Computed values

Within PBEsol, a NiAs-type NiPo(10-10) slab (3.6 Å thick film) is found to have a work function of 3.99 eV.